Simulation summary

A P substitutional on O (P_{O}) in wolframite-type ScTaO4 was studied in the study of a defect (r²SCAN, along one configuration coordinate), where its full width at half maximum of the defect emission at 300 K equals 0.62 eV and its defect electron-phonon coupling strength (Huang-Rhys S) equals 16.5.

Within r2SCAN meta-GGA, C at an interstitial site (C_{i}) in orthorhombic Ca2NiPtP2 (Pmc2_1, No. 26) (remark: for that concentration alone) is found to have a C binding energy (one added atom) of -2.77 eV.

tetragonal Tl24Zn7GeCl40 (I-4m2, No. 119) was studied in HSEsol, where its computed fundamental gap including spin–orbit effects equals 3.20 eV, its calculated density equals 5.73 g/cm3 and its formation energy with respect to competing phases equals 11 meV atom⁻¹.

triclinic Hg3Cd8RuSe12 (P1, No. 1) was studied in r²SCAN+rVV10, where its cell volume per atom equals 28 Å³/atom.